Computed values

HSE06@PBE predicts that Ru1 S1 Sb1 (P2₁/c, No. 14) (+1.5% uniaxial strain along [010], other dimensions held) has a calculated bandgap energy of 1.61 eV.